Computed values

According to PBEsol ΔSCF on r2SCAN+rVV10 geometries, a C atom (in C9H24HfN3; bonded to 3 H and C; one of 3 alike) of the adsorbed product of the step O-H* + Hf(NEtMe)4 → O-Hf(NEtMe)3* + HNEtMe on hydroxylated α-Al2O3(0001), with 15.3 bridging OH per nm² (coverage 0.73 per nm²) (remark: not checked against measurements; the product may have lower forms) has a C 1s binding energy shift relative to C bonded to 3 H and one C in gas-phase Hf(NEtMe)4 of -1.41 eV. According to rev-vdW-DF2//r2SCAN+rVV10, AlEt3 adsorbed on Si(100)-(2×1), with one OH and one H on each dimer, and every OH on the same side of the row (coverage 0.85 per nm², intact) (remark: not checked against measurements; counts from the monomer, though the vapour can be largely dimers) has a ΔE_ads (negative means binding) of -1.28 eV. According to harmonic transition-state theory on rev-vdW-DF2, the reaction Ni(CH2CCH2)(Cp)* → Ni(Cp)* + CH2CCH2* on Si-terminated NiSi2(111) (remark: this method missed its lab check on barriers; the barrier may be far too high, as the path may not begin at the reactant's lowest pose) has a log₁₀ of the forward rate constant kf (s⁻¹) at 200 °C of 7.7, a log₁₀ of the forward rate constant kf (s⁻¹) at 300 °C of 8.7, a log₁₀ of the forward rate constant kf (s⁻¹) at 400 °C of 9.4 and a 300 °C reverse rate constant per site at unit coverages, log10(k/s⁻¹) of 3.2. According to transition-state theory on optB88-vdW//r2SCAN+rVV10, the reaction Mo(C6H6)2 → C12H11Mo* + H* (by C-H scission) at a full inhibitor layer of acetic acid (bound by AcOH → C2H3O* + O* + ½ H2; 3.9 per nm²), less one molecule per cell, on pristine Mo(110) (1.54 nm² cell, gas at 10 Pa) (remark: not checked against measurements; a spectator ligand has slipped on or left its metal; a structure isn't fully relaxed; an unconfirmed saddle; assumes that the H is carried off; the inhibitors move aside, over an unknown barrier; with estimated vibrations) has a lg(r_net / s⁻¹) per site, competing pathways excluded, T = 150 °C of 4.2, a lg(r_net / s⁻¹) per site, competing pathways excluded, T = 250 °C of 4.2 and a lg(r_net / s⁻¹) per site, competing pathways excluded, T = 350 °C of 4.1. At the r2SCAN-D4//ωB97X-D3(BJ) level, the gas-phase DI process e⁻ + HfO(OH)₂ → 2e⁻ + HfO(OH)⁺ + OH (remark: not checked against measurements) shows a minimum energy thermochemically required for the reaction at 0 K of 12.34 eV. At the rev-vdW-DF2//r2SCAN+rVV10 level, the reaction O-H* + AlMe3 → O-AlMe2* + CH4 (AlMe3 = trimethylaluminium) on Cu native-oxide surrogate, Cu₂O(100) with 5.6 bridging OH per square nanometer (1.43 nm² cell) (remark: not checked against measurements) shows an adsorbed-product state energy with respect to the isolated reactants of -2.11 eV, a reaction energy between isolated reactants and isolated products of -1.89 eV, an annealed-surface reaction energy, separated reactants to separated products of -2.15 eV and a desorption energy of the gaseous by-product of 0.22 eV. According to scalar-relativistic r2SCAN, the Cr + Co system (two neutral atoms in free space) (lowest electronic state found, spin-unrestricted) has a net number of unpaired spins at a separation of 0.35 Å of 1, a net number of unpaired spins at a separation of 0.4 Å of 1, a net number of unpaired spins at a separation of 0.45 Å of 1, a net number of unpaired spins at a separation of 0.5 Å of 1, a net number of unpaired spins at a separation of 0.6 Å of 3 and a net number of unpaired spins at a separation of 0.7 Å of 3. At the PBEsol on r2SCAN+rVV10 geometries level, a free-standing (001) film of 6 cation layers cut from polar orthorhombic (Pca21) HfO2 (polar axis c, with 4 H2O taken up on each face and 1 × (H⁺ taken off on the positive face and H⁺ added on the negative face) per 26 Å² cell) (remark: not checked against measurements) shows a surface energy σ (mean of both faces, relative to the crystal and free H2O at 0 K) of -1.13 J/m2, an E_form from bulk monoclinic P21/c and free molecular H₂O at 0 K of -248.5 meV per cation and a parent bulk phase energy with the monoclinic (P21/c) bulk set to zero of 60.0 meV per cation.